orthorhombic MoKO3F (space group Pnma, no. 62) by DFT-PBEsol => density 3.56 g/cm³
orthorhombic AlRbSi2O6 (space group C2221, no. 20) by DFT-PBEsol => density 2.82 g/cm³
TeO2 (space group P21/c) by r²SCAN+D4 => density 5.88 g/cm³, ΔE vs. competing phases 49 meV per atom [measured: TeO2 (tetragonal 422, P41212): density = 5990 kg/m³, or 5.99 g/cm³]
trigonal ordered Ta0.5Nb0.5SCl (space group P3m1, no. 156) by vdW-DF-cx => density 5.96 g/cm³, ΔE vs. competing phases 29 meV per atom